Crystal, System, Functional, Remark, Result
amorphous phase of Y2O3, one N2 molecule, rev-vdW-DF2 on r2SCAN+rVV10 geometries, "not checked against measurements; a learned potential made the glass; in some cells the gas is partly an ion, which semilocal DFT favours, or a lower path may be missing, or counted from a lower form of the glass, or one of the path's saddles is unconfirmed, so the barrier may be too low", "diffusion energy barrier ΔE_diff (top of the easiest pathway through the glass, with the lowest-energy site as zero), median value for 5 cells 2.37 eV"
bare β-Si3N4(0001), "C atom (bonded to H, O and 2 C) of intact adsorbed AlMe2(OiPr), coverage 0.67 per nm²", PBEsol ΔSCF on r2SCAN+rVV10 geometries, "not checked against measurements; the surface is metastable, as it has a lower form; at best metastable, as a reacted form is lower", "EB(C 1s) − EB(C 1s of C bonded to H, O and 2 C in gaseous AlMe2(OiPr)) 0.83 eV"
organosilicate glass (SiCOH) with one methyl group to three Si (modelled as Si30C10O55H30), "reaction Si-CH3 + CH3OH → Si-OCH3 + CH4 of one molecule with one Si-CH3 bond, lowest found in a search over such bonds", PBE0-D3(BJ) on r2SCAN+rVV10 geometries, "barely checked against measurements; the glass is a bond-switching model; probably about 0.2 eV too low, to judge by coupled cluster on molecules", E(TS) − E(free molecule) − E(empty glass) 1.35 eV
amorphous Al2O3 on amorphous InGa3Zn2O8, O atom (bonded to 3 Al at 1.79 to 1.86 Å; 1.2 Å into the amorphous Al2O3 from the interface) in a stack, PBEsol ΔSCF on HSE06 geometries, atoms' shifts narrowly missed their lab check; one small model of the interface, O 1s binding energy shift relative to the average inside the amorphous Al2O3 0.25 eV; initial-state contribution to the O 1s core-level shift relative to the mean line inside the amorphous Al2O3 0.29 eV; final-state contribution to the O 1s core-level shift relative to the mean line inside the amorphous Al2O3 -0.04 eV
free-standing brookite TiO2(111) slab with 4 cation layers, "Miller indices referred to a 9.2 × 5.4 × 5.1 Å cell, 7 H2O adsorbed per 74 Å² surface cell on each side", r2SCAN+rVV10, not checked against measurements, diagonal component of the surface stress tensor along the 7.47 Å cell edge (tension positive) 0.45 N/m; surface stress σs perpendicular to the 7.47 Å cell vector (negative if compressive) -0.06 N/m; shear surface stress along the 7.47 Å cell edge (absolute value) 0.14 N/m
solid Mo(C9H14N2)(CO)5 (C9H14N2 has SMILES C=CCN1[C-]=[N+](CC=C)CC1), "molecular crystal, SG P21/c, 4 f.u./primitive cell, hypothetical packing modeled on the W analog", r2SCAN+rVV10//rev-vdW-DF2, the same calculation in rev-vdW-DF2 missed its lab check on differences between like compounds; melting and decomposition are ignored, log10 of the vapor pressure in Pa at 25 °C -4.4; log10 of the vapor pressure in Pa at 50 °C -2.6; log10 of the vapor pressure in Pa at 100 °C 0.3; log10 of the vapor pressure in Pa at 150 °C 2.5; sublimation temperature at 1 Torr vapor pressure 414 K
clean TiN(100), "reaction Zr(NMe2)4 → Zr(NMe2)3* + NMe2* (dissociative adsorption), A = 1.16 nm² per surface cell", RPBE//r2SCAN+rVV10, r2SCAN+rVV10 missed its lab check on barriers; crowded by its periodic images; its electronic state is in doubt, "energy barrier measured from the adsorbed state 1.23 eV; transition state energy with respect to the isolated reactants 1.79 eV; reverse reaction barrier 0.87 eV; ΔE‡_overall, largest rise from any state to a subsequent one 1.79 eV"
the reaction SiH2Cl2* → SiHCl2* + H* on Si-terminated tetragonal WSi2(112) precovered with 4.8 CH3 per nm², 1.24 nm² cell, RPBE//rev-vdW-DF2, "the surface itself rearranges; the layer rearranges into a higher form than its reference, and a lower one may exist; the saddle is mainly another motion than the bond's breaking", reverse reaction barrier with respect to separately adsorbed products 1.00 eV
gallium(III) nitride, "Al-F pair (Al_Ga–F_i), charge 0, spin 1/2, about Cs symmetry, nucleus: N with 4 Ga at 1.93 to 1.97 Å, 2.69 Å from the atom with the most spin", HSE06, this charge is never the stable one, ¹⁴N A-tensor eigenvalue of smallest magnitude 11.6 MHz; intermediate-magnitude principal value of the ¹⁴N hyperfine tensor 11.8 MHz; largest-magnitude principal value of the ¹⁴N hyperfine tensor 24.6 MHz; core contribution to A_iso(¹⁴N) -4.09 MHz
the aqueous equilibrium [TiO(H3SiO4)2(H2O)3] ⇌ [Ti(H3SiO4)2(OH)3(H2O)]⁻ + H⁺, "ligand, in any protonation state: silicate", ωB97M-V/C-PCM//B3LYP-D4 with no outer waters and a literature proton hydration energy, the same calculation in ωB97M-V/SMD missed its lab check, negative base-10 logarithm of the acid dissociation constant at 25 °C 2.3
Al(N(CH3)2)(dmap) adsorbed on Al/Cu-terminated η2-CuAl(001) (axes b < c < a), dmap: 1-dimethylamino-2-propoxide, rev-vdW-DF2, -, max. Al-N bond length (adsorbate) 2.15 angstrom; max. C-N bond length (adsorbate) 1.49 angstrom
"indium gallium oxide (amorphous, 2 In per 1 Ga)", "O atom (neighbours In at 2.12 Å (which has 6 O), In at 2.16 Å (5 O), In at 2.20 Å (7 O), In at 2.27 Å (6 O)), defect-free, melt-quenched sample 2, broadened by 1 eV, energy scale aligned to the experimental peak of ZnO", LAK with a full core hole on r2SCAN geometries, such values missed their lab check; a learned potential made the glass, "O K-edge XANES onset energy at σ = 0.25 Mb 531.65 eV; spectral centroid Ec of the oxygen K-edge absorption in the range 528 to 548 eV 538.52 eV; energy position of peak 1 of 3 in the O K-edge X-ray absorption near-edge structure 533.3 eV; E_peak (O K-edge XAS, 2nd of 3 peaks) 538.2 eV; energy of the 3rd of 3 peaks in the O K-edge XAS spectrum 545.6 eV"